Simulation summary

Formula; Space group; System; Method; Remark; Result
elementary step CH₂NH* → CHNH* + H* over the silicon-terminated (021) facet of C49-phase TiSi₂ (axis convention a < c < b); -; -; harmonic transition-state theory on rev-vdW-DF2; "this method missed its lab check on barriers; the surface itself rearranges"; "log10(k1/s⁻¹), forward step, T = 200 °C 6.4; log10(k1/s⁻¹), forward step, T = 300 °C 7.6; log10(k1/s⁻¹), forward step, T = 400 °C 8.4"
an isolated pair of neutral Zn and La atoms; -; lowest electronic state found, spin-unrestricted; scalar-relativistic r²SCAN; -; "⟨S²⟩(R = 0.3 Å) 0.75; ⟨S²⟩(R = 0.35 Å) 0.75; ⟨S²⟩(R = 0.4 Å) 0.75; ⟨S²⟩(R = 0.45 Å) 3.76; ⟨S²⟩(R = 0.5 Å) 3.75; ⟨S²⟩(R = 0.6 Å) 8.75"
InGaZnO₄; P2/m; Pt(Ga), cation-ordered structure, total magnetic moment 1 μB for q = 0 and 0 μB for q = -1; DD-r²SCAN; such values missed their lab check; "vertical optical ionization energy, electron to the conduction band, initial charge state -1 2.41 eV; vertical emission energy for radiative hole capture at charge state -1 1.67 eV"
diamond cubic Si; Fd3̄m; Oᵢ-Zn(Si) associate, charge -1, spin 1/2, about Cs symmetry, nucleus: Si with 4 Si at 2.32 to 2.37 Å, 2.32 Å from the atom with the most spin, mean of 2 alike; HSE; the isotropic part lacks core polarization; "²⁹Si HFC Axx (principal value of smallest magnitude) -18.5 MHz; ²⁹Si principal hyperfine coupling constant (intermediate in magnitude) -19.9 MHz; ²⁹Si HF tensor principal value Aii (largest in magnitude) -29.1 MHz"
free-standing (100) film of 3 cation layers cut from body-centred tetragonal (P42/mnm) ZnO; -; indexing cell: 5.5 × 5.5 × 3.3 Å, adsorbates: none; one-shot HSE06 on r²SCAN+rVV10 orbitals and geometries; "not checked against measurements; the k-mesh can miss a band edge"; average bulk-based EA of the two surfaces 4.48 eV
amorphous In-Ga-Zn oxide (In:Ga:Zn = 4:1:1); -; "In atom (bonded to 6 O; 3.76 Å from the defect) at an O vacancy holding two H (charge 0; as two H on metals; the missing O was bonded to 3 In and 1 Ga; nearest metals In at 2.2 Å, In at 2.2 Å, In at 2.2 Å, Ga at 2.3 Å and In at 3.1 Å)"; r²SCAN; "not checked against measurements; a learned potential made the glass; with the core hole its sign may differ"; "ΔEB(In 1s, initial state) with respect to the pristine-film In average 0.15 eV; In 1s BE shift (initial state only, same atom, defective minus pristine) 0.02 eV"
amorphous phase of In-Ga-Zn-O with 5:1:3 cation stoichiometry; -; "Zn atom (bonded to 4 O; 2.75 Å from the defect) at an O vacancy holding one H (charge -1; as H on metal; the missing O was bonded to 1 Ga and 2 Zn; nearest metals Zn at 2.0 Å, Zn at 2.0 Å, Ga at 2.1 Å, In at 2.6 Å and Ga at 3.3 Å)"; r²SCAN; "not checked against measurements; a learned potential made the glass; metals trap two of the electrons, and in HSE06 such forms are almost never as stable as charge +1; without the cell's charged background, about 0.2 eV higher per unit of positive charge; with the core hole its sign may differ"; "ΔEB(Zn 1s, initial state) with respect to the pristine-film Zn average 0.57 eV; Zn 1s BE shift (initial state only, same atom, defective minus pristine) 0.01 eV"
Al(CH₃)BrCl on Al-terminated Al₃Ta(110); -; -; detailed balance with unit sticking on optB88-vdW//rev-vdW-DF2; the same calculation in rev-vdW-DF2 missed its lab check on binding energies; "log10 of the desorption rate constant in s⁻¹ at 200 °C -3.5; log10 of the desorption rate constant in s⁻¹ at 300 °C 0.1; log10 of the desorption rate constant in s⁻¹ at 400 °C 2.6"
4H-SiC; P63mc; Mn migration by the interstitial mechanism, path: the lowest for long-range travel within one plane, charge +2; HSE; not checked against measurements; "migration barrier Em 2.25 eV; activation volume for migration (positive when the barrier increases with pressure) 1.9 Å³"
amorphous Ga-Zn oxide (Ga:Zn = 1:1); -; "O atom (bonded to 2 Ga and 1 Zn; 2.96 Å from the defect) at an O vacancy holding one H (charge -1; as H on metal; the missing O was bonded to 1 Ga and 3 Zn; nearest metals Ga at 1.5 Å, Zn at 1.7 Å, Zn at 1.8 Å, Zn at 2.0 Å and Ga at 3.3 Å)"; r²SCAN; "not checked against measurements; a learned potential made the glass; metals trap two of the electrons, and in HSE06 such forms are almost never as stable as charge +1; without the cell's charged background, about 0.2 eV higher per unit of positive charge; with the core hole its sign may differ"; "ΔEB(O 1s, initial state) with respect to the pristine-film O average -0.13 eV; O 1s BE shift (initial state only, same atom, defective minus pristine) 0.14 eV"
PbTa₃S₆; P6₃/mcm; r2SCAN-optimized geometry; r²SCAN; -; average Fermi velocity 4.12 ×10⁵ m/s
bare (111)-oriented copper surface; -; ordered monolayer of the thiol C4H10S (R-SH → RS* + ½ H2, R = butyl); rev-vdW-DF2; "this kind of calculation missed its lab check; without the metal adatoms that real thiolates bind"; packing density with the lowest energy per molecule among 3.64, 4.55 and 5.21 3.64 molecules/nm²
LiAl; Fd3̄m; lithium-on-aluminum-site plus aluminum monovacancy pair; RPBE; "not checked against measurements; its lowest form is Li vacancy plus 2 × Li on Al's site"; Eb (energy released on pairing) for Li vacancy and 2 × Li on Al's site -0.31 eV
Sn_4 on graphene; -; lowest total energy among the structures sampled, no cluster-surface reaction; r²SCAN+rVV10; this method missed its lab check; "energy gain per atom on clustering of isolated adatoms (positive if clustering is favorable) 2.00 eV; single-atom removal energy, referenced to an isolated adatom on the surface 3.24 eV; average binding energy per atom of the supported cluster, free-atom reference (positive = bound) 2.46 eV; ΔE of fission into supported clusters of size 2 and 2 3.93 eV"
amorphous SiO₂ film surface with an areal OH density of 4.1/nm²; -; reaction butanal → C4H8O* (in which the surface's O-Si bond parts), surface cell area 1.45 nm²; optB88-vdW//r²SCAN+rVV10; "not checked against measurements; one patch of a glass that a learned potential made; the slab has a lower form"; ΔE, separated reactants → adsorbed products -1.51 eV
Mo (110), bare; -; "MoCl5 adsorbed on a full inhibitor layer of acetic acid (bound by AcOH → C2H3O* + O* + ½ H2; 3.9 per nm²), less one molecule per cell,, 1.54 nm² supercell, gas pressure 10 Pa"; transition-state theory on r²SCAN+rVV10; "not checked against measurements; with estimated vibrations"; base-10 logarithm of the equilibrium fractional coverage of the intact adsorbate at 400 °C, without reactions 0.0
product complex of the gas-phase ligand exchange Co(acac)2 + AlH3 → CoH(acac) + AlH2(acac); -; "quartet; acac: acetylacetonate"; ωB97X-D3(BJ); -; "ΔS with respect to the free reactants at 298 K and 1 bar -148.9 J/(mol K); length of the extra cobalt-aluminum bond connecting the two reaction partners 2.69 Å; Mayer bond order of the additional Co–Al bond between the two reactants 0.20; length of the extra cobalt-hydrogen bond connecting the two reaction partners 1.76 Å; Mayer bond order of the additional Co–H bond between the two reactants 0.38; length of the extra oxygen-aluminum bond connecting the two reaction partners 2.04 Å"
the reaction NH3* + I* → NH2* + HI* on Al/Co-terminated CoAl(110); -; -; r²SCAN+rVV10//rev-vdW-DF2; "not checked against measurements; the slab's lower magnetic state isn't used"; ΔrE for separately adsorbed species 2.02 eV
baddeleyite (ZrO₂); -; V(Zr)-V(O) associate, charge -3, spin 1/2, on the O site with 3 Zr at a mean 2.09 Å, about C1 symmetry, nucleus: Zr with 6 O at 2.05 to 2.27 Å, 3.43 Å from the atom with the most spin; DD-PBE0 on HSE06 geometries; -; N↑ − N↓ in the atom's Voronoi cell 0.286 electrons
clean TiN(100) slab; -; "F atom (bonded to Ti of the surface; one of 2 alike) of reacted XeF2 (split into Xe (on Ti) and 2 × F (on Ti)), adsorbed at a surface density of 0.86 × 10¹⁴ per cm²"; r²SCAN ΔSCF on r²SCAN+rVV10 geometries; "not checked against measurements; other products may be lower"; "F 1s binding energy shift relative to F bonded to Xe in gas-phase XeF₂ (work function of the adsorbate-free surface added) -4.62 eV; F 1s initial-state shift vs. Xe-bound F in XeF₂(g), adsorbate-free surface work function added -2.27 eV; final-state component ΔE_final of the F 1s shift from F bonded to Xe in XeF₂ gas, after addition of the work function of the surface without adsorbate -2.35 eV"
the aqueous cleavage of the Si-Cl bond of Si(OSiH3)3-Cl (a cluster model of SiO2 with leftover Cl) by water (helped by HF); -; 3 further explicit waters, etchant at 1 mol/L, associative path; r²SCAN-D4/SMD//B3LYP-D4; "this method missed its lab check; in ωB97M-V/SMD it lies below a neighboring minimum, so is no barrier from that side"; ΔG(TS2, Si–Cl cleavage + H transfer) vs. separated reactants at 25 °C 46.0 kJ mol⁻¹
a-SiCN:H (39 at.% H, Si₃₆N₂₂C₂₈H₅₄); -; reaction Si-N + HF → Si-F + H-N of one molecule with one Si-N bond, minimum encountered when sampling such bonds; rev-vdW-DF2 on r²SCAN+rVV10 geometries; "the same calculation in r2SCAN+rVV10 missed its lab check on reaction energies; the glass is a bond-switching model"; ΔEr with respect to the isolated gas molecule and the empty glass host (exothermic if < 0) -1.91 eV
hydroxylated α-Al2O3(0001), with 15.3 bridging OH per nm²; -; "Al atom (in CH4AlO; bonded to O and C, and to 2 O of the surface) of the adsorbed product of the step O-AlMe2* + H2O → O-AlMe(OH)* + CH4 (earlier: AlMe3 monomer binds at O-H and loses Me as CH4), coverage 0.73 per nm²"; r²SCAN ΔSCF on r²SCAN+rVV10 geometries; "not checked against measurements; the product may have lower forms"; "Al 2p3/2 core-level shift vs. Al bonded to 3 C in gas-phase Al(CH3)3 -2.01 eV; initial-state part of the Al 2p3/2 shift (relative to Al bonded to 3 C in gaseous AlMe3) -1.16 eV; final-state (screening) part of the Al 2p3/2 shift (relative to Al bonded to 3 C in gaseous AlMe3) -0.85 eV"
GaAs; F-43m; ordered alloy with Sb on 1 of 4 As sites, neutral Ga4As3Sb cell of symmetry P-43m, in shear on (111) along [11-2], other stresses relaxed; r²SCAN; -; "Ga-As bond length (most elongated bond of this type) under a shear strain of 0% 2.481 Å; Ga-As bond length (most elongated bond of this type) under a shear strain of 1.4% 2.485 Å; Ga-As bond length (most elongated bond of this type) under a shear strain of 3.5% 2.490 Å; Ga-As bond length (most elongated bond of this type) under a shear strain of 7% 2.500 Å; Ga-As bond length (most elongated bond of this type) under a shear strain of 10.5% 2.509 Å; Ga-As bond length (most elongated bond of this type) under a shear strain of 14% 2.518 Å"